DFT results

Ga2AlBN4 (space group P-42m, No. 111), substitutional Si on the B site, 1/4 substitution by PBEsol → substitution energy 0.46 eV
indium niobate (space group P2/c, No. 13), substitutional Li on the In site, 1/8 substitution by LDA (remark: doubtful: it includes the strain energy of another functional's geometry) → substitution energy 4.52 eV
AuIn2 (space group Fm-3m, No. 225), substitutional Y on the In site, 1/16 substitution by PBEsol (remark: doubtful) → substitution energy -0.97 eV
Pd2Te3 (space group R-3c, No. 167), substitutional S on the Te site, 1/18 substitution by optB88-vdW (remark: doubtful: it includes the strain energy of another functional's geometry) → substitution energy 0.00 eV
potassium hexachlorocadmate (space group R-3c, No. 167), substitutional Hg on the Cd site, 1/4 substitution by PBEsol → substitution energy 1.52 eV
In5Ga2Te5Se2 (space group Cm, No. 8), substitutional Bi on the In site (site 4 of 5), 1/15 substitution by PET-MAD-S 1.6 (machine-learned potential) → substitution energy 0.44 eV
Ti6GaSi (space group P-6m2, No. 187), substitutional As on the Si site, 1/6 substitution by HSE06 → substitution energy -0.07 eV
Hf5Zn (space group Cmmm, No. 65), substitutional Mo on the Hf site (site 1 of 3), 1/30 substitution by r2SCAN → substitution energy 0.10 eV